Simulation summary

- Ga2Mn2Se5 (P-3m1, #164), 2D slab, 2 ML: DFT (LDA) (remark: not the ground state; doubtful) spin polarization around the Fermi energy -4.93 %
- ordered AgIn0.5Ga0.5SeTe (1 0 0) (C2, #5), thickness t = 12.5 Å: DFT-PBEsol ionisation energy 5.35 eV
- OsLi4H6 (R-3c, #167), iridium dopant on an osmium site, 1/4 substitution: WC (remark: doubtful) total spin moment per cell 0.324 μB, maximum local spin moment 0.054 μB
- Fe2NiSe4 (C2/m, #12): r2SCAN+rVV10 (remark: doubtful) net magnetic moment μ 0.69 μ_B/atom